Simulation summary

Calculations on the reaction 2 Ni(acac)2(g) + 7 Al(CH3)3(g) + 4 H2(g) → Ni2Al3(s) + 4 AlH2(acac)(g) + 21 CH3(g) (acac: acetylacetonate) with optB88-vdW//rev-vdW-DF2 (remark: this method missed its lab check, putting depositions too far uphill) yield a ΔEel for the reaction of 28.65 eV, a reaction free energy at 200 °C with each gas at 1 bar of 18.83 eV, a reaction free energy at 300 °C with each gas at 1 bar of 17.16 eV and a reaction free energy at 400 °C with each gas at 1 bar of 15.52 eV.

Calculations on the reaction Ir(C2H4)2(acac)(g) + 1/6 Zn(C2H5)2(g) → Ir(s) + 1/6 Zn(g) + 2 C2H4(g) + 11/6 C2H2(g) + 2 CO(g) + 5/2 H2(g) (acac: acetylacetonate) with optB88-vdW//rev-vdW-DF2 (remark: this method missed its lab check, putting depositions too far uphill) yield a ΔEel for the reaction of 7.33 eV, a reaction free energy at 200 °C with each gas at 1 bar of 1.25 eV, a reaction free energy at 300 °C with each gas at 1 bar of 0.18 eV and a reaction free energy at 400 °C with each gas at 1 bar of -0.90 eV.

With rev-vdW-DF2, we obtain for the reaction MoOCl4(g) + 4 SiH3CH3(g) → MoSi2(s) + 2 SiCl2(g) + CO(g) + 15/2 H2(g) + 3 CH3(g) (remark: this method missed its lab check, putting depositions too far uphill) a ΔEel for the reaction of 7.74 eV, a reaction free energy at 200 °C with each gas at 1 bar of 1.67 eV, a reaction free energy at 300 °C with each gas at 1 bar of 0.60 eV and a reaction free energy at 400 °C with each gas at 1 bar of -0.48 eV.

With r²SCAN+rVV10//rev-vdW-DF2, we obtain for the reaction Ru(CH2CHCHCH2)(PhEt)(g) → Ru(s) + PhEt(g) + CH2CHCHCH2(g) (PhEt: ethylbenzene) (remark: this method missed its lab check, putting depositions too far uphill) a ΔEel for the reaction of -0.69 eV, a reaction free energy at 200 °C with each gas at 1 bar of -1.65 eV, a reaction free energy at 300 °C with each gas at 1 bar of -1.85 eV and a reaction free energy at 400 °C with each gas at 1 bar of -2.04 eV.

With RPBE//rev-vdW-DF2, we obtain for the reaction 17/4 NbSi2(s) + Nb(N(CH3)2)5(g) → 5/4 Si3N4(s) + 21/4 NbC(s) + 19/4 SiC(s) + 15 H2(g) (remark: this method missed its lab check, putting depositions too far uphill) a ΔEel for the reaction of -3.12 eV, a reaction free energy at 200 °C with each gas at 1 bar of -13.63 eV, a reaction free energy at 300 °C with each gas at 1 bar of -15.13 eV and a reaction free energy at 400 °C with each gas at 1 bar of -16.67 eV.

Calculations on the reaction 5 TaF5(g) + 37/4 SiCl4(g) + 37/2 H2(g) → Ta5Si3(s) + 25/4 SiF4(g) + 37 HCl(g) with r²SCAN+rVV10//rev-vdW-DF2 (remark: this method missed its lab check, putting depositions too far uphill) yield a ΔEel for the reaction of 18.27 eV, a reaction free energy at 200 °C with each gas at 1 bar of 11.05 eV, a reaction free energy at 300 °C with each gas at 1 bar of 9.50 eV and a reaction free energy at 400 °C with each gas at 1 bar of 7.98 eV.

Calculations on the reaction 5 Zn(C2H5)2(g) + MoF5(g) → Mo(s) + 5 Zn(C2H5)F(g) + 5 C2H4(g) + 5/2 H2(g) with rev-vdW-DF2 (remark: this method missed its lab check, putting depositions too far uphill) yield a ΔEel for the reaction of 2.49 eV, a reaction free energy at 200 °C with each gas at 1 bar of -2.32 eV, a reaction free energy at 300 °C with each gas at 1 bar of -3.18 eV and a reaction free energy at 400 °C with each gas at 1 bar of -4.02 eV.

With rev-vdW-DF2, we obtain for the reaction 4/3 RuAl(s) + RuCl4(g) → 4/3 AlCl3(s) + 7/3 Ru(s) (remark: this method missed its lab check, putting depositions too far uphill) a ΔEel for the reaction of -5.93 eV, a reaction free energy at 200 °C with each gas at 1 bar of -4.76 eV, a reaction free energy at 300 °C with each gas at 1 bar of -4.53 eV and a reaction free energy at 400 °C with each gas at 1 bar of -4.30 eV.

With r²SCAN+rVV10//rev-vdW-DF2, we obtain for the reaction Ru(C6H6)(chd)(g) + 3 [Al(N(CH3)2)3]2(g) → RuAl6(s) + chd(g) + C6H6(g) + 17/2 HN(CH3)2(g) + 19/2 CH3NCH2(g) + 1/2 H2(g) (chd: 1,3-cyclohexadiene) (remark: this method missed its lab check, putting depositions too far uphill) a ΔEel for the reaction of 20.00 eV, a reaction free energy at 200 °C with each gas at 1 bar of 5.41 eV, a reaction free energy at 300 °C with each gas at 1 bar of 2.63 eV and a reaction free energy at 400 °C with each gas at 1 bar of -0.14 eV.

Calculations on the reaction WCl5(g) → W(s) + 5/2 Cl2(g) with optB88-vdW//rev-vdW-DF2 (remark: this method missed its lab check, putting depositions too far uphill) yield a ΔEel for the reaction of 5.25 eV, a reaction free energy at 200 °C with each gas at 1 bar of 4.37 eV, a reaction free energy at 300 °C with each gas at 1 bar of 4.20 eV and a reaction free energy at 400 °C with each gas at 1 bar of 4.03 eV.

With RPBE//rev-vdW-DF2, we obtain for the reaction 3 Ir(C2H4)2Cp(g) + 5 SiH3N(CH3)2(g) → Ir3Si5(s) + 3 CpH(g) + 17/2 C2H4(g) + 5 HCN(g) + 27/2 H2(g) (remark: this method missed its lab check, putting depositions too far uphill) a ΔEel for the reaction of 5.58 eV, a reaction free energy at 200 °C with each gas at 1 bar of -10.99 eV, a reaction free energy at 300 °C with each gas at 1 bar of -13.92 eV and a reaction free energy at 400 °C with each gas at 1 bar of -16.85 eV.

With rev-vdW-DF2, we obtain for the reaction Ni(acac)2(g) + 5 AlH3(N(CH3)3)(g) → NiAl3(s) + 2 AlH2(acac)(g) + 5 N(CH3)3(g) + 11/2 H2(g) (acac: acetylacetonate) (remark: this method missed its lab check, putting depositions too far uphill) a ΔEel for the reaction of -4.25 eV, a reaction free energy at 200 °C with each gas at 1 bar of -8.47 eV, a reaction free energy at 300 °C with each gas at 1 bar of -9.27 eV and a reaction free energy at 400 °C with each gas at 1 bar of -10.08 eV.

With RPBE//rev-vdW-DF2, we obtain for the reaction Co(acac)2(g) + 2 SiH3Cl(g) → CoSi2(s) + 3 C2H2(g) + 4 CO(g) + 6 H2(g) + 2 HCl(g) (acac: acetylacetonate) (remark: this method missed its lab check, putting depositions too far uphill) a ΔEel for the reaction of 11.54 eV, a reaction free energy at 200 °C with each gas at 1 bar of 2.04 eV, a reaction free energy at 300 °C with each gas at 1 bar of 0.37 eV and a reaction free energy at 400 °C with each gas at 1 bar of -1.31 eV.

With RPBE//rev-vdW-DF2, we obtain for the reaction 3 MoO2Cl2(g) + 5 Si2Cl6(g) + 6 H2(g) → Mo3Si(s) + 9 SiCl4(g) + 6 H2O(g) (remark: this method missed its lab check, putting depositions too far uphill) a ΔEel for the reaction of -3.70 eV, a reaction free energy at 200 °C with each gas at 1 bar of -3.18 eV, a reaction free energy at 300 °C with each gas at 1 bar of -3.26 eV and a reaction free energy at 400 °C with each gas at 1 bar of -3.31 eV.

With r²SCAN+rVV10//rev-vdW-DF2, we obtain for the reaction NiCp2(g) + 2 SiH3Cl(g) → NiSi(s) + 2 CpH(g) + SiCl2(g) + 2 H2(g) (remark: this method missed its lab check, putting depositions too far uphill) a ΔEel for the reaction of -0.02 eV, a reaction free energy at 200 °C with each gas at 1 bar of -1.22 eV, a reaction free energy at 300 °C with each gas at 1 bar of -1.47 eV and a reaction free energy at 400 °C with each gas at 1 bar of -1.71 eV.

With optB88-vdW//rev-vdW-DF2, we obtain for the reaction Al(CH3)3(g) + 1/3 [CuI]3(g) → Cu(s) + Al(CH3)2I(g) + CH3(g) (remark: this method missed its lab check, putting depositions too far uphill) a ΔEel for the reaction of 0.82 eV, a reaction free energy at 200 °C with each gas at 1 bar of 0.35 eV, a reaction free energy at 300 °C with each gas at 1 bar of 0.26 eV and a reaction free energy at 400 °C with each gas at 1 bar of 0.18 eV.

With rev-vdW-DF2, we obtain for the reaction Ta((CH3)3CN)(N(CH3)2)3(g) + 2 SiH3CH3(g) → TaSi2(s) + CH3C(CH2)CH3(g) + 1/3 CH3CHCH2(g) + 3 CH3NCH2(g) + HCN(g) + 13/2 H2(g) (remark: this method missed its lab check, putting depositions too far uphill) a ΔEel for the reaction of 6.73 eV, a reaction free energy at 200 °C with each gas at 1 bar of 0.01 eV, a reaction free energy at 300 °C with each gas at 1 bar of -1.15 eV and a reaction free energy at 400 °C with each gas at 1 bar of -2.33 eV.

Calculations on the reaction 2 Ru(chd)(CO)3(g) + Si3H8(g) → Ru2Si3(s) + 2 C6H6(g) + 6 CO(g) + 6 H2(g) (chd: 1,3-cyclohexadiene) with RPBE//rev-vdW-DF2 (remark: this method missed its lab check, putting depositions too far uphill) yield a ΔEel for the reaction of 1.14 eV, a reaction free energy at 200 °C with each gas at 1 bar of -6.37 eV, a reaction free energy at 300 °C with each gas at 1 bar of -7.74 eV and a reaction free energy at 400 °C with each gas at 1 bar of -9.10 eV.

Calculations on the reaction ScCp2Cl(g) + 12 Al(CH3)2Cl(g) → Al3Sc(s) + 2 AlCp(g) + 6 Al(CH3)Cl2(g) + AlCl(g) + 18 CH3(g) with rev-vdW-DF2 (remark: this method missed its lab check, putting depositions too far uphill) yield a ΔEel for the reaction of 37.61 eV, a reaction free energy at 200 °C with each gas at 1 bar of 27.31 eV, a reaction free energy at 300 °C with each gas at 1 bar of 25.52 eV and a reaction free energy at 400 °C with each gas at 1 bar of 23.74 eV.

With RPBE//rev-vdW-DF2, we obtain for the reaction 1/2 [NiCl2]2(g) + 8 SiH2Cl2(g) → NiSi2(s) + 6 SiHCl3(g) + 5 H2(g) (remark: this method missed its lab check, putting depositions too far uphill) a ΔEel for the reaction of -3.04 eV, a reaction free energy at 200 °C with each gas at 1 bar of -3.87 eV, a reaction free energy at 300 °C with each gas at 1 bar of -4.00 eV and a reaction free energy at 400 °C with each gas at 1 bar of -4.15 eV.

Calculations on the reaction 1/2 [RhCl(CO)2]2(g) + 3/2 [Al(CH3)2Cl]2(g) + 2 H2(g) → RhAl(s) + 2 Al(CH3)Cl2(g) + 2 CO(g) + 4 CH4(g) with r²SCAN+rVV10//rev-vdW-DF2 (remark: this method missed its lab check, putting depositions too far uphill) yield a ΔEel for the reaction of -2.17 eV, a reaction free energy at 200 °C with each gas at 1 bar of -4.62 eV, a reaction free energy at 300 °C with each gas at 1 bar of -5.15 eV and a reaction free energy at 400 °C with each gas at 1 bar of -5.66 eV.

With r²SCAN+rVV10//rev-vdW-DF2, we obtain for the reaction Pt(CH3)2(cod)(g) + SiH4(g) → PtSi(s) + 2 CH2CHCCH(g) + 4 H2(g) + 2 CH3(g) (cod: 1,5-cyclooctadiene) (remark: this method missed its lab check, putting depositions too far uphill) a ΔEel for the reaction of 7.37 eV, a reaction free energy at 200 °C with each gas at 1 bar of 1.93 eV, a reaction free energy at 300 °C with each gas at 1 bar of 0.98 eV and a reaction free energy at 400 °C with each gas at 1 bar of 0.03 eV.

With optB88-vdW//rev-vdW-DF2, we obtain for the reaction 2 RuAl(s) + Al(C2H5)3(g) → Ru2Al3(s) + 9/4 C(s) + 15/4 CH4(g) (remark: this method missed its lab check, putting depositions too far uphill) a ΔEel for the reaction of -2.88 eV, a reaction free energy at 200 °C with each gas at 1 bar of -4.33 eV, a reaction free energy at 300 °C with each gas at 1 bar of -4.60 eV and a reaction free energy at 400 °C with each gas at 1 bar of -4.86 eV.

Calculations on the reaction 2 RhAl(s) + [RhCl3]2(g) → 2 AlCl3(s) + 4 Rh(s) with r²SCAN+rVV10//rev-vdW-DF2 (remark: this method missed its lab check, putting depositions too far uphill) yield a ΔEel for the reaction of -7.71 eV, a reaction free energy at 200 °C with each gas at 1 bar of -6.30 eV, a reaction free energy at 300 °C with each gas at 1 bar of -6.02 eV and a reaction free energy at 400 °C with each gas at 1 bar of -5.75 eV.